DFT results

According to r2SCAN+SOC, electrons in Rb6OBr4 (space group R-3c) has a Seebeck coefficient at 600 K (doping 1e+18 per cm³) of -463 μV/K, a Seebeck coefficient at 600 K (doping 1e+19 per cm³) of -268 μV/K and a Seebeck coefficient at 600 K (doping 1e+20 per cm³) of -103 μV/K.
At the r2SCAN+SOC level, holes in monoclinic Zn2Sn2Sb3P (space group C2) (remark: The undoped crystal's own electrons and holes change the coefficient by 10 μV/K or more up to 10¹⁹ per cm³ at 600 K and up to 10¹⁹ at 900 K, and the second set's often at heavier doping and lower temperature too. Those values, of which some even have their sign reversed, hang on the gap, and on giving electrons and holes the same relaxation time. r2SCAN usually makes a gap too narrow. HSE06 gives these bands a gap of 0.55 eV) shows a Seebeck coefficient at 600 K (doping 1e+18 per cm³) of 15 μV/K, a Seebeck coefficient at 600 K (doping 1e+19 per cm³) of 250 μV/K and a Seebeck coefficient at 600 K (doping 1e+20 per cm³) of 138 μV/K.
According to HSE06+SOC, electrons in cubic Ga4AsP3 (space group P-43m) has a Seebeck coefficient at 600 K (doping 1e+18 per cm³) of -469 μV/K, a Seebeck coefficient at 600 K (doping 1e+19 per cm³) of -280 μV/K, a Seebeck coefficient at 600 K (doping 1e+20 per cm³) of -152 μV/K and a Seebeck coefficient at 600 K (doping 1e+21 per cm³) of -109 μV/K.
At the r2SCAN+SOC level, electrons in triclinic CdC7H2O6·3H2O (space group P1) (remark: The electrons are so heavy that they may hop rather than move in bands, which the calculation assumes) shows a Seebeck coefficient at 600 K (doping 1e+18 per cm³) of -773 μV/K, a Seebeck coefficient at 600 K (doping 1e+19 per cm³) of -575 μV/K, a Seebeck coefficient at 600 K (doping 1e+20 per cm³) of -376 μV/K and a Seebeck coefficient at 600 K (doping 1e+21 per cm³) of -176 μV/K.
According to HSE06+SOC, holes in monoclinic Ga2Te2Se (space group Cc) has a Seebeck coefficient at 600 K (doping 1e+18 per cm³) of 538 μV/K, a Seebeck coefficient at 600 K (doping 1e+19 per cm³) of 344 μV/K, a Seebeck coefficient at 600 K (doping 1e+20 per cm³) of 181 μV/K and a Seebeck coefficient at 600 K (doping 1e+21 per cm³) of 68 μV/K.
According to r2SCAN+SOC, electrons in tetragonal LaYCu2O2S2 (space group P4mm) has a Seebeck coefficient at 600 K (doping 1e+18 per cm³) of -524 μV/K, a Seebeck coefficient at 600 K (doping 1e+19 per cm³) of -331 μV/K, a Seebeck coefficient at 600 K (doping 1e+20 per cm³) of -176 μV/K and a Seebeck coefficient at 600 K (doping 1e+21 per cm³) of -65 μV/K.
At the HSE level, holes in hexagonal intermetallic SmCdGa (space group P-62m) shows a Seebeck coefficient at 600 K (doping 1e+18 per cm³) of -23 μV/K, a Seebeck coefficient at 600 K (doping 1e+19 per cm³) of -23 μV/K, a Seebeck coefficient at 600 K (doping 1e+20 per cm³) of -22 μV/K and a Seebeck coefficient at 600 K (doping 1e+21 per cm³) of 32 μV/K.
According to r2SCAN+SOC, electrons in trigonal actinium(III) oxide (Ac2O3) (space group P-3m1) has a Seebeck coefficient at 600 K (doping 1e+18 per cm³) of -530 μV/K, a Seebeck coefficient at 600 K (doping 1e+19 per cm³) of -342 μV/K, a Seebeck coefficient at 600 K (doping 1e+20 per cm³) of -214 μV/K and a Seebeck coefficient at 600 K (doping 1e+21 per cm³) of -134 μV/K.